Computed values

formula, case, method, remark, log10 k (k in s⁻¹) at 1100 °C, log10 k (k in s⁻¹) at 1350 °C, log10 k (k in s⁻¹) at 1600 °C
otherwise H-capped (2×2) AlN(0001) bearing adatoms of nitrogen, "reaction C2H5* + H* → C2H6(g) (recombinative desorption) at an adatom and the nearest rest atom (N-C2H5 and Al-H), 1.00 nm² simulation cell", transition-state theory on RPBE//r2SCAN+rVV10, r2SCAN+rVV10 missed its lab check on barriers; a lower path may exist, 2.8, 4.8, 6.3